Computed values

r²SCAN+rVV10 run on layered hexagonal phase of Al0.83Sc0.17N with a lanthanum cation fraction of 8.33%, constrained to stay flat, no applied stress, one SQS realization with cell contents Al36Sc8La4N48 finished: mean Bader charge of Al = 2.50 e, mean Bader charge of La = 1.76 e, mean Bader charge of Sc = 1.88 e, mean Bader charge of N = -2.33 e
rev-vdW-DF2 run on cyclo-CCCH2CH2CCCH2CH adsorbed on Ir(211) finished: shortest bond from adsorbate C to surface Ir = 2.05 Å, longest C-C bond length within the adsorbate = 1.58 Å
r²SCAN on HSE06 geometries run on β-Si3N4, O_N defect, charge -2, spin 1/2, on the N site with 3 Si at a mean 1.74 Å, about C1 symmetry, nucleus: N with 3 Si at 1.71 to 1.82 Å, 4.45 Å from the atom with the most spin (remark: this charge is never the stable one; in a test radical the isotropic part was over 25% off the all-electron value) finished: isotropic ¹⁴N hyperfine coupling a = 26.8 MHz, axial ¹⁴N hyperfine coupling b (A∥ = a + 2b) = 2.14 MHz
r2SCAN run on amorphous multicomponent oxide with In, Ga and Zn cations in a mole ratio of 1:2:1, Zn atom (bonded to 4 O; 2.35 Å from the defect) at interstitial H (charge -1; as a hydroxyl; nearest metals Zn at 2.3 Å, Zn at 2.4 Å, Ga at 2.5 Å, In at 2.7 Å and In at 3.0 Å) (remark: such values missed their lab check; a learned potential made the glass; metals trap two of the electrons, and in HSE06 such forms are almost never as stable as charge +1) finished: quadrupole coupling C_Q of ⁶⁷Zn = 22.4 MHz, field-gradient asymmetry η = 0.87
HSE06 on r²SCAN geometries run on amorphous multicomponent oxide with In, Ga and Zn cations in a mole ratio of 10:1:1, In atom (bonded to 6 O; 3.97 Å from the defect) at interstitial H (charge -1; as a hydroxyl; nearest metals In at 2.4 Å, In at 2.5 Å, In at 2.6 Å, In at 2.9 Å and In at 3.1 Å) (remark: such values missed their lab check, which had only other elements; a learned potential made the glass; it may ionize in a larger cell; metals trap two of the electrons, and in HSE06 such forms are almost never as stable as charge +1) finished: quadrupole coupling C_Q of ¹¹⁵In = -183 MHz
r2SCAN run on GeSi3 (space group P-4m2), Sc on Ge's site, an ordered alloy finished: unpaired electrons (charge +1) = 0.0, unpaired electrons (charge 0) = 1, unpaired electrons (charge -1) = 0.0, local moment on the Sc atom (charge 0, in its PAW sphere) = 0.19 μB
LAK on r²SCAN geometries run on a-Ga2O3, O atom (bonded to 3 Ga; 2.99 Å from the defect) at an O vacancy holding one H (charge +1; as H on metal; the missing O was bonded to 3 Ga; nearest metals Ga at 1.8 Å, Ga at 1.8 Å, Ga at 2.6 Å, Ga at 3.1 Å and Ga at 3.4 Å) (remark: such values missed their lab check; a learned potential made the glass) finished: quadrupole coupling C_Q of ¹⁷O = 5.25 MHz
HSE06 run on Hg4Ni (space group Im-3m, #229), r2SCAN lattice parameters and atomic positions finished: ballistic conductance per area (across the (001) plane) = 0.305 ×10¹⁵ S/m², ballistic conductance per area (across the (110) plane) = 0.325 ×10¹⁵ S/m², ballistic conductance per area (across the (111) plane) = 0.341 ×10¹⁵ S/m²
HSE06 run on amorphous multicomponent oxide with In, Ga and Zn cations in a mole ratio of 1:1:4, O vacancy (charge +1; the missing O was bonded to 4 Zn; nearest metals Zn at 1.9 Å, Zn at 2.1 Å, Zn at 2.3 Å, Zn at 3.1 Å and In at 3.5 Å) (remark: not checked against measurements; a learned potential made the glass) finished: energy relative to the mean of the two neighbouring charge states (positive if this form is never stable) = 1.24 eV
ωB97M-V/C-PCM//B3LYP-D4 with no outer waters run on addition of one C7H5O2⁻ ligand to [Cu(H2O)4]⁺ in water to form neutral [Cu(C7H5O2)(H2O)2] with loss of 2 H2O, ligand, in any protonation state: benzoate (remark: the same calculation in ωB97M-V/SMD missed its lab check) finished: log10 of the binding constant at 25 °C = 8.6
optB86b-vdW run on antiparallel bilayer of CdI2-type PbCl2 on InSe sliding from AbbA BaC to AbbA CbA stacking, stacking listed bottom to top, anions in uppercase, layers strained to a common in-plane lattice constant (remark: not checked against measurements) finished: lattice constant = 4.086 Å, change in the electrostatic potential step (vacuum above minus below) = 34.8 mV, switchable 2D polarization (half the magnitude of the change in the vertical dipole per area) = 0.154 pC/m
HSE06 run on quartz (SiO2) (space group P3221, #154), O_i–As_Si, ground-state structure at each charge state q (remark: not checked against measurements) finished: change in formation energy at a hydrostatic volume change of -1.5% (charge -1, Fermi level at the valence band top) = 94 meV, change in formation energy at a hydrostatic volume change of +1.5% (charge -1, Fermi level at the valence band top) = -87 meV, change in formation energy at -2% biaxial strain in the (001) plane (charge -1, Fermi level at the valence band top) = 358 meV, change in formation energy at +2% biaxial strain in the (001) plane (charge -1, Fermi level at the valence band top) = -321 meV, change in formation energy at -1% strain under uniaxial stress along [100] in the most favourable orientation (charge -1, Fermi level at the valence band top) = 68 meV, change in formation energy at +1% strain under uniaxial stress along [100] in the most favourable orientation (charge -1, Fermi level at the valence band top) = -108 meV
a collision-limit estimate on CCSD(T)//PBE0-D3(BJ) run on gas-phase reaction PMe2(vinyl) → PMe2 + vinyl (remark: not checked against measurements) finished: log10 of an upper bound on the high-pressure rate constant in s⁻¹ (200 °C) = -18.7, log10 of an upper bound on the high-pressure rate constant in s⁻¹ (300 °C) = -12.1, log10 of an upper bound on the high-pressure rate constant in s⁻¹ (400 °C) = -7.5
r2SCAN run on wurtzite AlN (space group P63mc), B on Al's site next to interstitial H, in its lowest form at each charge (remark: not checked against measurements) finished: relaxation volume (charge -1, Fermi level at the valence band top) = -1.8 Å³, relaxation volume (charge -1, Fermi level at the conduction band bottom) = -8.5 Å³, slope of the formation energy with tensile biaxial strain in the (001) plane (charge -1, Fermi level at the valence band top) = -91 meV/%, slope of the formation energy with tensile strain under uniaxial stress along [100] (charge -1, Fermi level at the valence band top, minimum over orientations) = -65 meV/%, slope of the formation energy with tensile strain under uniaxial stress along [100] (charge -1, Fermi level at the valence band top, maximum over orientations) = 33 meV/%
HSE06 on r²SCAN+rVV10 geometries run on vacuum-separated HfO2 (001) slab containing 6 cation planes and constructed from the non-centrosymmetric orthorhombic structure (space group Pca2_1), polar axis [001], adsorbed species: OH⁻ (positive face) and H⁺ (negative face), 1 each per 26 Å² (remark: not checked against measurements) finished: surface energy (mean of both faces, relative to the crystal and free H2O at 0 K) = 1.28 J/m2, energy relative to the bulk monoclinic (P21/c) phase and free H2O at 0 K = 420.5 meV per cation, energy of the crystal that it was cut from relative to the bulk monoclinic (P21/c) phase = 72.4 meV per cation
RPBE//r²SCAN+rVV10 run on clean TiN (100) facet, reaction ZnEt2 → ZnEt* + Et* (ZnEt2 = diethylzinc), slab cell with a surface area of 1.16 nm² (remark: not checked against measurements) finished: reaction energy (from the separated reactants to the adsorbed products) = 0.89 eV